{"compound": "B2CS(112) slab", "space_group": "I-42d", "method": "r²SCAN+rVV10", "E_surf [J/m2]": 2.1}
{"compound": "W3Bi17O34(100) slab", "space_group": "P1", "method": "r2SCAN meta-GGA", "E_surf [J/m2]": 0.4}
{"compound": "MgRu2Sb", "space_group": "Fm-3m", "system": "(210) surface", "method": "r²SCAN+rVV10", "E_surf [J/m2]": 2.2}
{"compound": "Ti6Si2B(21-31) slab", "space_group": "P-62m", "method": "r2SCAN meta-GGA", "E_surf [J/m2]": 2.5}
{"compound": "CaSiTeO6(0001) slab", "space_group": "P312", "method": "r2SCAN meta-GGA", "E_surf [J/m2]": 1.1}
{"compound": "PbCa2Ge2(301) slab", "space_group": "P4/mbm", "method": "r2SCAN meta-GGA", "E_surf [J/m2]": 0.7}
{"compound": "Hf4MgCa23O32(110) slab", "space_group": "Cmmm", "method": "r2SCAN meta-GGA", "E_surf [J/m2]": 0.8}
{"compound": "NiV3Zr2(11-20) slab", "space_group": "P63/mmc", "method": "r2SCAN meta-GGA", "E_surf [J/m2]": 2.1}
{"compound": "ZnScAlO4", "space_group": "Cmcm", "system": "(112) surface", "method": "r2SCAN meta-GGA", "E_surf [J/m2]": 1.2}
{"compound": "Ga2SnTe", "space_group": "I-42d", "system": "(102) surface", "method": "r2SCAN meta-GGA", "E_surf [J/m2]": 0.5}
{"compound": "InBi3Te6(10-17) slab", "space_group": "R3m", "method": "r²SCAN+rVV10", "remark": "may be polar", "E_surf [J/m2]": 0.5}
{"compound": "CoFe4(102) slab", "space_group": "I4/mmm", "method": "r2SCAN meta-GGA", "E_surf [J/m2]": 2.7}
{"compound": "InPdLa(11-20) slab", "space_group": "P-62m", "method": "r2SCAN meta-GGA", "E_surf [J/m2]": 1.1}
{"compound": "Ga3Ca7N2(100) slab", "space_group": "Cmmm", "method": "DFT (PBEsol)", "E_surf [J/m2]": 0.7}
{"compound": "BeGeAs2(102) slab", "space_group": "I-42d", "method": "r2SCAN meta-GGA", "E_surf [J/m2]": 1.0}
{"compound": "Mg15Ba2Na2(21-31) slab", "space_group": "R-3m", "method": "r²SCAN+rVV10", "E_surf [J/m2]": 0.7}
{"compound": "Zn18Mg17PbSe18S18(10-10) slab", "space_group": "P3m1", "method": "r2SCAN meta-GGA", "E_surf [J/m2]": 0.4}
{"compound": "Ta5W3", "space_group": "P4/mmm", "system": "(210) surface", "method": "r²SCAN+rVV10", "E_surf [J/m2]": 3.6}
{"compound": "CuBiS(201) slab", "space_group": "Pnma", "method": "r2SCAN meta-GGA", "E_surf [J/m2]": 0.3}
{"compound": "PSe(10-6) slab", "space_group": "P21/c", "method": "r²SCAN+rVV10", "E_surf [J/m2]": 0.1}
{"compound": "Cu2Li(210) slab", "space_group": "Fd-3m", "method": "r2SCAN meta-GGA", "E_surf [J/m2]": 1.3}
{"compound": "Cd3AgSc4(111) slab", "space_group": "P4/mmm", "method": "r2SCAN meta-GGA", "E_surf [J/m2]": 1.3}
{"compound": "FeMn3Ge2(100) slab", "space_group": "Amm2", "system": "no spin", "method": "r²SCAN+rVV10", "E_surf [J/m2]": 1.8}
{"compound": "SnAgY(10-13) slab", "space_group": "P63mc", "method": "r²SCAN+rVV10", "E_surf [J/m2]": 1.4}
{"compound": "IrRu3(10-10) slab", "space_group": "P63/mmc", "method": "r2SCAN meta-GGA", "E_surf [J/m2]": 3.2}
{"compound": "Bi2Ca3O(130) slab", "space_group": "Cmcm", "method": "r²SCAN+rVV10", "E_surf [J/m2]": 0.7}
{"compound": "Zr6P2O", "space_group": "C2/m", "system": "(100) surface", "method": "r2SCAN meta-GGA", "E_surf [J/m2]": 1.8}
{"compound": "ThFe2SiC", "space_group": "Cmcm", "system": "(111) surface", "method": "r²SCAN+rVV10", "E_surf [J/m2]": 2.4}
{"compound": "ZrLuCN(001) slab", "space_group": "P4/mmm", "method": "r2SCAN meta-GGA", "E_surf [J/m2]": 1.4}
{"compound": "vanadium monoboride(0001) slab", "space_group": "R-3m", "method": "r2SCAN meta-GGA", "E_surf [J/m2]": 2.9}
{"compound": "VHfGe(112) slab", "space_group": "P4/nmm", "method": "DFT (PBEsol)", "E_surf [J/m2]": 2.4}
{"compound": "Ga8FeEr2(112) slab", "space_group": "P4/mmm", "method": "r2SCAN meta-GGA", "E_surf [J/m2]": 1.2}